First-principles data

Formula  System  Theory  Remark  Result
Mo$_3$Ge on top of GaN(10$\bar{1}$0)  -  r2SCAN with HSE06 band edges  this method failed its lab check  electron barrier 0.91 eV; hole barrier 2.24 eV
Nb$_3$Rh on top of In$_2$AsP(110)  -  r2SCAN with HSE06 band edges  this method failed its lab check  electron barrier 0.02 eV; hole barrier 0.73 eV
Ag$_2$F(10$\bar{1}$0)/InGaZnO$_4$(11$\bar{2}$0) stack  -  r2SCAN+rVV10 with HSE06 band edges  this method failed a lab check: a barrier's change between two metals on one substrate  electron barrier 0.52 eV; hole barrier 2.46 eV
Al(111)/1L MoSi$_2$N$_4$ junction  -  r2SCAN+rVV10 with HSE06 band edges  this method failed a lab check: a barrier's change between two contacts, against spectra  electron barrier 0.212 eV; hole barrier 2.165 eV
CoAl(110)/AcBr$_3$(10$\bar{1}$1) stack  -  r2SCAN+rVV10 with HSE06 band edges  this method failed a lab check: a barrier's change between two metals on one substrate  electron barrier 2.10 eV; hole barrier 2.83 eV
Sc$_3$Si$_5$ on top of GaN(10$\bar{1}$0)  -  r2SCAN with HSE06 band edges  this method failed its lab check  electron barrier 0.85 eV; hole barrier 2.30 eV
RuO$_2$(100)/YScO$_3$(100) stack  -  r2SCAN+rVV10 with HSE06 band edges  this method failed a lab check: a barrier's change between two metals on one substrate  electron barrier 3.79 eV; hole barrier 2.51 eV
IrTe$_2$ on top of 3C-SiC(110)  -  r2SCAN with HSE06 band edges  this method failed its lab check  electron barrier 0.71 eV; hole barrier 1.51 eV
amorphous Ti0.8Ga0.2O1.63N0.18 on 4H-SiC  -  r2SCAN with hybrid band edges  a learned potential made the glass; this method failed a lab check: barrier for electrons  electron barrier -0.453 eV
WC(10$\bar{1}$0)/Cu$_2$ZnGeTe$_4$(001) stack  -  r2SCAN+rVV10 with HSE06 band edges  this method failed a lab check: a barrier's change between two metals on one substrate  electron barrier 0.20 eV; hole barrier 0.19 eV
P63/mmc WB2(0001) on I-42m Zr3GeO8(101)  -  r2SCAN+rVV10 with HSE06 band edges  this method failed a lab check: a barrier's change between two metals on one substrate  electron barrier 1.17 eV; hole barrier 4.55 eV
TaRu on 4H-SiC(0001)  -  r2SCAN with HSE06 band edges  this method failed its lab check  electron barrier 1.05 eV; hole barrier 2.08 eV
LaPt5 on ZnO(10-10)  -  r2SCAN with HSE06 band edges  this method failed its lab check  electron barrier 0.00 eV; hole barrier 2.50 eV
WC(11$\bar{2}$0)/BiTaO$_4$(010) stack  -  r2SCAN+rVV10 with HSE06 band edges  this method failed a lab check: a barrier's change between two metals on one substrate  electron barrier 1.24 eV; hole barrier 2.98 eV
ZrMo$_2$(100)/MgTe(11$\bar{2}$0) stack  -  r2SCAN+rVV10 with HSE06 band edges  this method failed a lab check: a barrier's change between two metals on one substrate  electron barrier 0.83 eV; hole barrier 2.29 eV
Sb$_2$Te(0001)/SiC(110) (F$\bar{4}$3m) stack  -  r2SCAN+rVV10 with HSE06 band edges  this method failed a lab check: a barrier's change between two metals on one substrate  electron barrier 0.40 eV; hole barrier 1.82 eV
NbRh on top of Si(100)  -  r2SCAN with HSE06 band edges  this method failed its lab check  electron barrier 0.36 eV; hole barrier 0.76 eV
TaB$_2$(0001)/SrO(100) stack  -  r2SCAN+rVV10 with HSE06 band edges  this method failed a lab check: a barrier's change between two metals on one substrate  electron barrier 0.31 eV; hole barrier 4.47 eV
I4/mcm Ta2Si(211) on F-43m ZnTe(100)  -  r2SCAN+rVV10 with HSE06 band edges  this method failed a lab check: a barrier's change between two metals on one substrate  electron barrier 1.63 eV; hole barrier 0.40 eV
Cr(110) coating on rock salt-structured NaF(001)  -  r2SCAN+rVV10 with HSE06 band edges  -  electron barrier 3.03 eV
VSn$_2$ on top of GaAs(100)  -  r2SCAN with HSE06 band edges  this method failed its lab check  electron barrier 0.56 eV; hole barrier 0.67 eV
S substituting for Si at the NiSi(101)/Si(111) interface  2D concentration of 1.95×10¹⁴ atoms per cm²  r²SCAN  an idealized interface; this method failed its lab check  electron barrier 0.24 eV; hole barrier 0.54 eV
NiSb on top of 4H-SiC(0001)  -  r2SCAN with HSE06 band edges  this method failed its lab check  electron barrier 1.14 eV; hole barrier 2.00 eV
Lu on top of BeTe(001)  -  r2SCAN with HSE06 band edges  this method failed a lab check: a barrier's change between two contacts on one III–V crystal; this method failed a lab check: a barrier's change between two nitrides or other such compounds on Si or Ge  electron barrier 0.90 eV; hole barrier 1.51 eV